First-principles data

Crystal  Symmetry  Case  Method  Remark  Result
Cd4BeTe5  R3m  -  r²SCAN  -  cell volume per atom 32.7 Å³ per atom
Zr4Zn3In  P4/mmm  -  HSE06  -  computed band gap 0.00 eV
Ag2Cu3  C2/m  -  SG4  -  density of states within about 0.2 eV of the Fermi energy 0.287 states/eV per atom
MgAgCl3  R-3  (0001)-plane biaxial strain: +3%  r²SCAN+D3(BJ)-ATM  doubtful: the cell's symmetry or starting geometry may have kept it from a lower structure  computed band gap 3.76 eV